Simulation summary

At the optB88-vdW//r²SCAN+rVV10 level, tricarbonyl(trimethylenemethane)ruthenium adsorbed on hydroxylated monoclinic ZrO₂ (1̄11) surface with a bridging OH density of 4.5 nm⁻² (in-plane cell area 1.33 nm²) (remark: not checked against measurements) shows a molecular adsorption energy (negative if bound) of -0.81 eV. At the r²SCAN ΔSCF level, an O atom (of a hydroxyl; neighbours Zn at 2.16 Å (which has 6 O), In at 2.19 Å (5 O), Zn at 2.28 Å (5 O); H at 0.974 Å; 0.97 Å from the defect) at interstitial H (charge -1; as a hydroxyl; nearest metals Zn at 2.5 Å, Zn at 2.5 Å, Zn at 2.6 Å, In at 2.7 Å and In at 2.7 Å) in amorphous In-Ga-Zn oxide (In:Ga:Zn = 2:1:3) (remark: a learned potential made the glass; metals trap two of the electrons, and in HSE06 such forms are almost never as stable as charge +1; includes a lasting rearrangement of the glass; without the cell's charged background, about 0.2 eV higher per unit of positive charge) shows a core-level O 1s binding-energy shift (relative to its element's mean in the defect-free film) of 0.83 eV. At the HSE06 (partly with r²SCAN force constants) + T-matrix and Boltzmann transport level, a Mg substitutional on Zn in zincite (zinc(II) oxide) (charge state 0, orientational average) (remark: the same calculation in r2SCAN missed its lab check) shows a lattice thermal conductivity at 300 K (1e17 defects/cm³) of 54.1 W/(m K), a lattice thermal conductivity at 300 K (1e18 defects/cm³) of 54.1 W/(m K), a lattice thermal conductivity at 300 K (1e19 defects/cm³) of 53.5 W/(m K), a lattice thermal conductivity at 300 K (1e20 defects/cm³) of 49.1 W/(m K) and a lattice thermal conductivity at 300 K (1e21 defects/cm³) of 31.7 W/(m K). According to RPBE on rescaled r²SCAN geometries, F bound to the Ti vacancy in titanium aluminide (TiAl) [P4/mmm] (F with 4 Ti neighbors, one Al vacates its site to form the antisite Al_Ti, incl. vacancy formation, μ_F from the HF/H₂ couple, μ_Ti from pure Ti) (remark: not checked against measurements; run without spin, though r2SCAN would give the crystal moments) has a solution energy (without zero-point energy) of 1.97 eV and a solution energy (with zero-point energy from r2SCAN) of 1.92 eV. At the optB88-vdW//rev-vdW-DF2 level, the reaction Ru(chd)(CO)2* → Ru(chd)(CO)* + CO* on Ru(10-11) (chd: 1,3-cyclohexadiene) (remark: the same calculation in rev-vdW-DF2 missed its lab check; no saddle was found on the path) shows an energy of the proposed path's top above the adsorbed reactant of 0.12 eV. At the B2GP-PLYP-D3(BJ)//ωB97X-D3(BJ) level, gaseous CuCl(NCMe) (name: (acetonitrile)chlorocopper) (remark: not checked against measurements) shows an adiabatic electron affinity of 0.35 eV and an anion vertical detachment energy of 1.37 eV. At the r²SCAN ΔSCF on r²SCAN+rVV10 geometries level, a C atom (bonded to 3 H and C; one of 2 alike) of intact adsorbed iPrOH on a-Al₂O₃ (7.2 OH/nm²) (coverage = 0.90/nm2) (remark: one small patch, and a learned potential made the glass; the surface is metastable, as it has a lower form) shows a core-level C 1s binding energy (from the vacuum level of the adsorbate-free surface, calibrated to one measured line) of 290.70 eV. According to r²SCAN-D4//ωB97X-D3(BJ), the gas-phase dissociation Zr(NMe2)4 → Zr(NMe2)3 + NMe2 (remark: not checked against measurements) has a bond dissociation energy at 0 K of 3.51 eV. According to rev-vdW-DF2//r²SCAN+rVV10, the etch step *IrF + *F → IrF2(g) (the Ir is an adatom, and takes F from the terrace) on Ir(111) with 1.0×10¹⁴ F/cm² on its terrace (1.02 nm² slab cell) (remark: not checked against measurements; its electronic state is in doubt; the open-shell product is less sure) has a reaction energy (to the separated products) of 4.36 eV and a desorption energy of the gaseous product of 4.03 eV. According to HSE06 hybrid DFT, a complex of a C substitutional on O and a H interstitial in beta-gallia (charge 0, spin 1/2, on the O site with 3 Ga at a mean 1.91 Å, about Cs symmetry, nucleus: Ga with 3 O at 1.84 to 1.88 Å and 1 C at 1.91 Å, 1.91 Å from the atom with the most spin) (remark: this charge is never the stable one) has a quadrupole coupling eQVzz/h of ⁶⁹Ga of -37.5 MHz, a field-gradient asymmetry η of 0.41, a net spin on the atom (in its Voronoi cell) of 0.003 electrons, a net s spin on the atom (in its PAW sphere) of -0.008 electrons, a net p spin on the atom (in its PAW sphere) of -0.006 electrons and a net d spin on the atom (in its PAW sphere) of 0.010 electrons. According to r²SCAN+rVV10, a shorted capacitor of polar (Pca21) Hf0.5Zr0.5O2 (001) between Si-ended MoSi2(001) electrodes (8 cation planes thick, ordered alloy, tetragonal MoSi2 strained to fit the film, abrupt single-domain model, polarization counted from cubic fluorite, polarized from bottom to top, with one O vacancy in the outermost layer at the top interface, one per 53 Å², neutral cell, planes counted from the interface that the polarization points away from) (remark: not checked against measurements) has a mean cation Bader charge in cation plane 1 of 2.54 e, a mean cation Bader charge in cation plane 2 of 2.67 e, a mean cation Bader charge in cation plane 3 of 2.67 e, a mean cation Bader charge in cation plane 4 of 2.67 e, a mean cation Bader charge in cation plane 5 of 2.67 e and a mean cation Bader charge in cation plane 6 of 2.67 e. At the ωB97X-D3(BJ) level, gaseous W(OMe)⁺ (quintet, cation of: methoxotungsten) shows a zero-point energy of 1.131 eV, a lowest harmonic wavenumber of 109 cm-1 and a highest harmonic wavenumber of 3202 cm-1. According to r²SCAN+rVV10, the 7-cation-layer free-standing (0001) slab of hexagonal wurtzite AlN (P63mc) (2×2 slab, positive and negative faces covered with OH⁻ and H⁺, respectively, at 3 per 33 Å² each) (remark: not checked against measurements) has a mean cation Bader charge in cation layer 7 (counted from the polarization's positive face) of 2.41 e. According to optB88-vdW//rev-vdW-DF2, AlH(dmap) adsorbed on Al/Ni-terminated NiAl(110) (dmap: 1-dimethylamino-2-propoxide) (remark: the same calculation in rev-vdW-DF2 missed its lab check) has a formation energy (against Al(s), CH4(g), H2O(g), NH3(g) and H2(g)) of 1.32 eV. According to PW6B95-D3(BJ)//ωB97X-D3(BJ), the product complex (PC) for the abstraction Ti(CH₃)Cl₃(g) + H(g) → Ti(CH₃)Cl₂(g) + HCl(g) (spin-1/2 state) (remark: not checked against measurements) has an enthalpy at 298 K relative to the separated reactants of -62.7 kJ/mol. According to rev-vdW-DF2//r²SCAN+rVV10, the reaction Hf(NMe2)4 → Hf(NMe2)3* + NMe2* (Hf(NMe2)4 = tetrakis(dimethylamido)hafnium) on amorphous HfO2 with 6.7 OH per nm² (1.19 nm² cell) (remark: r2SCAN+rVV10 missed its lab check on barriers; one patch of a glass that a learned potential made) has a transition-state energy (relative to the separated reactants) of -1.68 eV.